| compound | method | remark | result |
|---|---|---|---|
| lithium-doped Cu2O with a dopant concentration of 10^15 cm⁻³, grown at 600 °C and anion share 1 | VASP (PBEsol with hybrid band edges) | - | acceptor ionization energy 0.145 eV; common logarithm of the compensating charge per cubic centimetre 18.15; log₁₀ of the solute saturation concentration in cm⁻³ 20.27; chemical-potential supersaturation -0.914 eV |
| magnesium-doped c-GaN with a doping level of 10^15.2 cm⁻³, grown in 10^−1 bar of hydrogen at 800 °C (anion share 1) and post-annealed at 800 °C | VASP (PBEsol with hybrid band edges) | hydrogen from H2 or its compound with the anion, whichever gives it the lower chemical potential | acceptor ionization energy 0.127 eV |
| nitrogen-doped GeO2 with a dopant concentration of 10^15 cm⁻³, grown at 1100 °C and anion share 1 | VASP (PBEsol with hybrid band edges) | - | acceptor ionization energy 2.67 eV |